Crystal  Symmetry  System  Method  Interstitial hydrogen binding energy [eV]  Relaxation volume of one H interstitial [Å^3]  Difference in total cell magnetic moment (with minus without one interstitial H atom) [Bohr magnetons]
TiWAlB6  R3m  interstitial H  r2SCAN meta-GGA  -2.28  4.5  0.00
Pd6B  P2/c  interstitial H  r2SCAN meta-GGA  0.33  3.5  0.00